Calculations on Ra2Mg16Ga in R3m (compare: mixture) with DFT (LDA) yield a LDA-calculated energy gap of 0.00 eV.
Calculations on Ag17In9 in Cm (compare: mixture) with DFT (LDA) yield a LDA-calculated energy gap of 0.00 eV.
Calculations on calcite LuBO3 in R-3c (compare: structure) with DFT (LDA) yield a LDA-calculated energy gap of 5.14 eV.
With DFT (LDA), we obtain for CaTaN2 in R-3m (compare: mixture) a LDA-calculated energy gap of 0.00 eV.
With DFT (LDA), we obtain for CaCu9Ga2 in I41/amd (compare: mixture) a LDA-calculated energy gap of 0.00 eV.
Calculations on Cu4Hg8Ga3RhS16 in I-4 (compare: elements) with DFT (LDA) yield a LDA-calculated energy gap of 0.00 eV.
Calculations on Pb3As2 in R-3m (compare: elements) with DFT (LDA) yield a LDA-calculated energy gap of 0.00 eV.
Calculations on Ni2Si3 in P63/mmc (compare: mixture) with DFT (LDA) yield a LDA-calculated energy gap of 0.00 eV.
With DFT (LDA), we obtain for distrontium iridium tetroxide (Sr2IrO4) in I41/acd (compare: mixture) a LDA-calculated energy gap of 0.00 eV. As measured, Sr2IrO4 (I41/acd) has a band gap of 0.62 eV (charge gap).
With DFT (LDA), we obtain for Ti5Ge4 in Pnma (compare: mixture) a LDA-calculated energy gap of 0.00 eV.